{"compound": "gaseous VH3", "system": "name: vanadium trihydride", "method": "G0W0@ωB97X-D3(BJ)//ωB97X-D3(BJ)", "remark": "not checked against measurements", "ionization energy of occupied level 1, counted from the highest, degenerate levels grouped [eV]": 10.0, "ionization energy of occupied level 2, counted from the highest, degenerate levels grouped [eV]": 10.7, "ionization energy of occupied level 3, counted from the highest, degenerate levels grouped [eV]": 10.9, "ionization energy of occupied level 4, counted from the highest, degenerate levels grouped [eV]": 11.9, "ionization energy of occupied level 5, counted from the highest, degenerate levels grouped [eV]": 12.0}